## RbKCdO2 in I4mm, +1.5% biaxial strain in the (001) plane
GGA-PBEsol results
strong-absorption edge at α = 10 × 10⁴ cm⁻¹: 2.952 eV
reflectance (589 nm): 13.36 %
refractive index n (λ = 589 nm): 2.152
extinction coefficient k at 589 nm: 0.009
refractive index n (λ = 193 nm): 1.479
extinction coefficient k at 193 nm: 0.619

## ordered Ga0.2Al0.8P0.8As0.2 in #160, +3.6% shear, axes [0001] and [11-20]
revPBE0 results
strong-absorption edge at α = 10 × 10⁴ cm⁻¹: 4.585 eV
reflectance (589 nm): 21.63 %
refractive index n (λ = 589 nm): 2.739
extinction coefficient k at 589 nm: 0.000
refractive index n (λ = 193 nm): 2.990
extinction coefficient k at 193 nm: 3.577

## Cu2SrGeSe4 in #154
GGA-PBEsol results
strong-absorption edge at α = 10 × 10⁴ cm⁻¹: 1.456 eV
reflectance (589 nm): 31.23 %
refractive index n (λ = 589 nm): 3.059
refractive index n (λ = 193 nm): 1.883
extinction coefficient k at 193 nm: 2.008

## Ca2BiSbO6 in R-3
r²SCAN results
strong-absorption edge at α = 10 × 10⁴ cm⁻¹: 3.525 eV
reflectance (589 nm): 14.57 %
refractive index n (λ = 589 nm): 2.235
extinction coefficient k at 589 nm: 0.000
refractive index n (λ = 193 nm): 1.918
extinction coefficient k at 193 nm: 0.985

## ordered Al2Si1.5Ge0.5O7 in #166, with the lattice vectors of Sc4Si3GeO14
r²SCAN results
strong-absorption edge at α = 10 × 10⁴ cm⁻¹: 4.476 eV
reflectance (589 nm): 10.13 %
refractive index n (λ = 589 nm): 1.934
extinction coefficient k at 589 nm: 0.000
refractive index n (λ = 193 nm): 2.087
extinction coefficient k at 193 nm: 0.284

## indium monosulfide in #58, +1.12% shear, axes [010] and [100]
r2SCANh results
strong-absorption edge at α = 10 × 10⁴ cm⁻¹: 2.819 eV
reflectance (589 nm): 24.86 %
refractive index n (λ = 589 nm): 2.989
extinction coefficient k at 589 nm: 0.000
refractive index n (λ = 193 nm): 2.008
extinction coefficient k at 193 nm: 2.024

## ordered Cs0.5K0.5CaBi in #99
MVS results
strong-absorption edge at α = 10 × 10⁴ cm⁻¹: 2.696 eV
reflectance (589 nm): 21.76 %
refractive index n (λ = 589 nm): 2.749
extinction coefficient k at 589 nm: 0.000
refractive index n (λ = 193 nm): 1.122
extinction coefficient k at 193 nm: 1.117

## Zn3S2Se in #186, external pressure of 2 GPa
optB86b-vdW results
strong-absorption edge at α = 10 × 10⁴ cm⁻¹: 3.348 eV
reflectance (589 nm): 22.36 %
refractive index n (λ = 589 nm): 2.788
extinction coefficient k at 589 nm: 0.128
refractive index n (λ = 193 nm): 2.454
extinction coefficient k at 193 nm: 1.995

## MgCdSe2 in Amm2, +0.5% biaxial strain in the (100) plane
HSE06 results
strong-absorption edge at α = 10 × 10⁴ cm⁻¹: 3.672 eV
reflectance (589 nm): 15.71 %
refractive index n (λ = 589 nm): 2.313
extinction coefficient k at 589 nm: 0.000
refractive index n (λ = 193 nm): 2.470
extinction coefficient k at 193 nm: 1.500

## TlGaCl6 (thallium gallium chloride) in #5
TM results
strong-absorption edge at α = 10 × 10⁴ cm⁻¹: 3.143 eV
reflectance (589 nm): 13.10 %
refractive index n (λ = 589 nm): 2.135
extinction coefficient k at 589 nm: 0.000
refractive index n (λ = 193 nm): 1.948
extinction coefficient k at 193 nm: 0.228

## HgAg2SiSSe3 in #8
r²SCAN results
strong-absorption edge at α = 10 × 10⁴ cm⁻¹: 1.989 eV
reflectance (589 nm): 28.18 %
refractive index n (λ = 589 nm): 3.150
extinction coefficient k at 589 nm: 0.567
refractive index n (λ = 193 nm): 2.068
extinction coefficient k at 193 nm: 1.454

## B4BiAsSb2 in #38
evGW0@r2SCAN results
strong-absorption edge at α = 10 × 10⁴ cm⁻¹: 3.093 eV
reflectance (589 nm): 31.52 %
refractive index n (λ = 589 nm): 3.559
extinction coefficient k at 589 nm: 0.055
refractive index n (λ = 193 nm): 2.193
extinction coefficient k at 193 nm: 3.184

## PbTe in P63/mmc, +2% uniaxial strain along [0001]
PBEsol0 results
strong-absorption edge at α = 10 × 10⁴ cm⁻¹: 2.259 eV
reflectance (589 nm): 47.00 %
refractive index n (λ = 589 nm): 5.357
extinction coefficient k at 589 nm: 0.149
refractive index n (λ = 193 nm): 0.660
extinction coefficient k at 193 nm: 2.208
observed: unstrained PbTe (Fm-3m): refractive index = 5.48 (at 18520 nm)

## ScSiO in #166
mBJ results
strong-absorption edge at α = 10 × 10⁴ cm⁻¹: 1.696 eV
reflectance (589 nm): 34.47 %
refractive index n (λ = 589 nm): 3.617
extinction coefficient k at 589 nm: 0.873
refractive index n (λ = 193 nm): 1.830
extinction coefficient k at 193 nm: 1.871

## Sr2Y2O5 in P4/mmm
v2-sregTM results
strong-absorption edge at α = 10 × 10⁴ cm⁻¹: 4.091 eV
reflectance (589 nm): 12.77 %
refractive index n (λ = 589 nm): 2.112
extinction coefficient k at 589 nm: 0.000
refractive index n (λ = 193 nm): 1.859
extinction coefficient k at 193 nm: 1.133

## BaCu2Se2 (barium copper selenide) in #62, (001) biaxial strain, ε∥ = +3%, ε⊥ = 0
M06-HF results
strong-absorption edge at α = 10 × 10⁴ cm⁻¹: 7.399 eV
reflectance (589 nm): 12.62 %
refractive index n (λ = 589 nm): 2.102
extinction coefficient k at 589 nm: 0.000
refractive index n (λ = 193 nm): 2.492
extinction coefficient k at 193 nm: 0.000

## W2Ca6N6O in #148
DD-r2SCANH results
strong-absorption edge at α = 10 × 10⁴ cm⁻¹: 2.920 eV
reflectance (589 nm): 18.77 %
refractive index n (λ = 589 nm): 2.529
extinction coefficient k at 589 nm: 0.000
refractive index n (λ = 193 nm): 2.534
extinction coefficient k at 193 nm: 1.220

## ZnBe3S3Te in #6
TASK results
strong-absorption edge at α = 10 × 10⁴ cm⁻¹: 4.836 eV
reflectance (589 nm): 16.27 %
refractive index n (λ = 589 nm): 2.352
extinction coefficient k at 589 nm: 0.000
refractive index n (λ = 193 nm): 3.186
extinction coefficient k at 193 nm: 1.094

## Sr2CuInO3S in P4/nmm
HSE06 results
strong-absorption edge at α = 10 × 10⁴ cm⁻¹: 4.119 eV
reflectance (589 nm): 14.08 %
refractive index n (λ = 589 nm): 2.201
extinction coefficient k at 589 nm: 0.013
refractive index n (λ = 193 nm): 2.286
extinction coefficient k at 193 nm: 0.802

## magnesium aluminate spinel in #227
r²SCAN results
remark: doubtful: the k-mesh, or the interpolation on it, may be too coarse
strong-absorption edge at α = 10 × 10⁴ cm⁻¹: 6.515 eV

## ordered Mg0.5Zn0.25Cd0.25O in #1, Cm-type ordering
HSE06 results
strong-absorption edge at α = 10 × 10⁴ cm⁻¹: 4.425 eV
reflectance (589 nm): 9.978 %
refractive index n (λ = 589 nm): 1.923
extinction coefficient k at 589 nm: 0.000
refractive index n (λ = 193 nm): 2.130
extinction coefficient k at 193 nm: 0.491

## Ba4Al2Ge2AsP in Pm
LAK results
strong-absorption edge at α = 10 × 10⁴ cm⁻¹: 0.887 eV
extinction coefficient k at 193 nm: 1.730

## LiBa4Bi3O12 (lithium barium bismuth oxide) in #229
GW (G₀W₀@r2SCAN) results
strong-absorption edge at α = 10 × 10⁴ cm⁻¹: 3.407 eV
reflectance (589 nm): 14.36 %
refractive index n (λ = 589 nm): 2.220
extinction coefficient k at 589 nm: 0.000
refractive index n (λ = 193 nm): 2.217
extinction coefficient k at 193 nm: 0.468

## ZnSnSSe in P63mc
MS0 results
strong-absorption edge at α = 10 × 10⁴ cm⁻¹: 2.171 eV
reflectance (589 nm): 29.38 %
refractive index n (λ = 589 nm): 3.320
extinction coefficient k at 589 nm: 0.376
refractive index n (λ = 193 nm): 1.803
extinction coefficient k at 193 nm: 1.806